First-principles data

Nb2VRh9 (P4/mmm) was studied in DFT (r2SCAN), where its average Bader volume of Nb equals 11.9 Å^3, its average Bader volume of V equals 9.2 Å^3 and its average Bader volume of Rh equals 15.2 Å^3.
Within r2SCAN+rVV10, C27H33N3O5 (P1) is found to have a minimum hydrogen–oxygen bond distance d_min of 0.98 Å, a minimum hydrogen–nitrogen bond distance d_min of 1.02 Å, a minimum carbon–hydrogen bond distance d_min of 1.08 Å, a minimum carbon–oxygen bond distance d_min of 1.22 Å, a minimum carbon–nitrogen bond distance d_min of 1.33 Å and a C–C nearest-neighbor distance of 1.34 Å.
Ag3Sn4 (C2/m) was studied in DFT (r2SCAN), where its silver 4d occupation number per atom equals 9.8, its centre of gravity of the occupied Ag 4d states with respect to the Fermi energy equals -5.39 eV, its tin 5s occupation number per atom equals 1.7, its centre of gravity of the occupied Sn 5s states with respect to the Fermi energy equals -7.02 eV, its tin 5p occupation number per atom equals 2.6 and its centre of gravity of the occupied Sn 5p states with respect to the Fermi energy equals -2.98 eV.
Within r2SCAN+U+rVV10, SrMn5Cl12 (C2/m) is found to have a depth of the other spin channel's band edge below the valence band maximum of 0.15 eV and a conduction band edge splitting ΔEc between spin channels of 0.21 eV.
Within DFT (r2SCAN), Zr6Rh5Ir (Immm) is found to have a resistivity–mean free path product along the worst axis of 13.9 ×10⁻¹⁶ Ω m².
Within DFT (r2SCAN), LaPd2P (Cmcm) is found to have a minimum palladium–phosphorus bond distance d_min of 2.38 Å and a minimum lanthanum–palladium bond distance d_min of 3.14 Å.
K3NpPu3Te8 (R-3m) was studied in hybrid DFT (HSE06), where its computed direct band gap equals 1.74 eV.
Mn3As2 (C2/m) was studied in DFT (r2SCAN), where its Mn 3d partial density of states at the Fermi level per eV per Mn atom equals 0.28, its As 4s partial density of states at the Fermi level per eV per As atom equals 0.010 and its As 4p partial density of states at the Fermi level per eV per As atom equals 0.22.
Within DFT (r2SCAN), Rh3IrGe4 (Pm) is found to have a resistivity–mean free path product along the worst axis of 31.0 ×10⁻¹⁶ Ω m².
Within r2SCAN shifted to the HSE06 gap, TaPtGa (F-43m) is found to have a direct-transition absorption coefficient α(589 nm) of 14 per μm and a photovoltaic efficiency limit of a 0.5 μm film from direct optical transitions of 29.5 %.
Ce5PrN6 (C2/m) was studied in DFT (r2SCAN), where its mean atomic volume equals 17 A^3/atom.
AgGa11Sn (C2/m) was studied in DFT (r2SCAN), where its plasma energy equals 6.94 eV, its root-mean-square Fermi velocity equals 9.93 ×10⁵ m/s, its λ × ρ0 equals 10.8 ×10⁻¹⁶ Ω m², its minimum plasma energy ħω_p equals 6.30 eV, its maximum Drude plasma frequency equals 7.61 eV and its ρ0λ along the best axis equals 9.32 ×10⁻¹⁶ Ω m².
Within r2SCAN+U, Li4Fe3V3W2O16 (P1) is found to have a mean atomic volume of 11 A^3/atom.
Within r2SCAN shifted to the HSE06 gap, Li2Mg3Si2 (R3m) is found to have a n(0) of 3.73, an ε_inf of 13.9, a real part of the complex refractive index at 589 nm of 4.74, a long-wavelength birefringence of 0.059, a Δn at 589 nm of 0.073 and an optical absorption edge at 1 μm⁻¹ (direct transitions only) of 1.38 eV.
Within r2SCAN + SOC, K2ZnSi2O6 (C2221) is found to have a SOC-corrected r2SCAN band gap of 4.69 eV.
Within DFT (r2SCAN), SrMn2Pt3 (P6/mmm) is found to have an electronic DOS at the Fermi energy of 0.53 per eV per atom.